DFT (r2SCAN) gives Ca3Ag2Zn4 (space group C2/m) a reflectance (450 nm) of 64 %, a reflectance (550 nm) of 71 %, a reflectance (633 nm) of 71 % and a reflectance (650 nm) of 71 %.
DFT (r2SCAN) gives VWCr2 (space group P4/mmm) an interband ε2 (3 eV) of 26 and an interband ε2 (5 eV) of 15.
r2SCAN+rVV10 gives Y6SbAs2Se3 (space group C2/m) an interband ε2 (3 eV) of 7.2 and an interband ε2 (5 eV) of 8.1.
DFT (r2SCAN) predicts that Zr2NiBi (space group P2_1/m) has a mean Bader charge (Zr) of 1.38 e, a mean Bader charge (Ni) of -1.53 e and a mean Bader charge (Bi) of -1.23 e.
DFT (r2SCAN) predicts that Rh4IrIn5 (space group P4/mmm) has a states at the Fermi level per eV per atom of its element (Rh 4d) of 0.42, a states at the Fermi level per eV per atom of its element (Ir 5d) of 0.33, a states at the Fermi level per eV per atom of its element (In 5s) of 0.020 and a states at the Fermi level per eV per atom of its element (In 5p) of 0.15.
DFT (r2SCAN) predicts that Ca6Co2Sn7 (space group C2/m) has a states at the Fermi level per eV per atom of its element (Ca 3d) of 0.18, a states at the Fermi level per eV per atom of its element (Co 3d) of 0.36, a states at the Fermi level per eV per atom of its element (Sn 5s) of 0.020 and a states at the Fermi level per eV per atom of its element (Sn 5p) of 0.25.
DFT (r2SCAN) gives TaPt2 (space group I4/mmm) an elastic constant (C11) of 325 GPa, an elastic constant (C12) of 284 GPa, an elastic constant (C13) of 188 GPa, an elastic constant (C33) of 472 GPa, an elastic constant (C44) of 98.4 GPa and an elastic constant (C66) of 167 GPa.
r2SCAN+rVV10 shifted to the HSE06 gap predicts that Rb3Pb2Br3Cl4 (space group Imm2) has a refractive index at long wavelengths of 1.88, an electronic permittivity of 3.54, a refractive index at 589 nm of 1.98, a birefringence at long wavelengths of 0.110, a birefringence at 589 nm of 0.165 and a Abbe number of 11.